Computed values

- FeB-type manganese monoboride: PBE E_form -0.5 eV atom⁻¹; vs lab value: formation enthalpy -75.3 kJ/mol, or -0.39 eV/atom (298 K)
- Co6Ga2Se7S2 (F222): r2SCAN E_form -0.5 eV atom⁻¹